Crystal, Case, Functional, Remark, Stable charge state q at EF = EV (GaN) [e], Equilibrium charge state with EF at the conduction band edge of GaN [e]
near-interface N-Ga3 dangling bond for SiO₂ on GaN(11̄00), 1.0 Å into the GaN from interface 1, r2SCAN meta-GGA, one site in one model; shallow levels aren't counted, 0.00, -1
"H_i near the Si₃N₄/GaN interface, both polar faces of GaN", "5.4 Å into the GaN from interface 2, the N face, (000-1), of GaN against Si3N4, bonded to 1 Ga + 1 N at charge +1, bonded to 3 Ga at charge -1", TASK, one site in one model; shallow levels aren't counted, 1, -1
interstitial H in the near-interface region of a pseudomorphic Al₀.₂₅Ga₀.₇₅N/GaN(0001) heterostructure, "2.7 Å into the GaN from interface 1, the Ga face, (0001), of GaN against Al0.25Ga0.75N, bonded to 1 Ga + 1 N at charge +1, bonded to 3 Ga at charge -1", r2SCAN meta-GGA, one site in one model; shallow levels aren't counted, 1, -1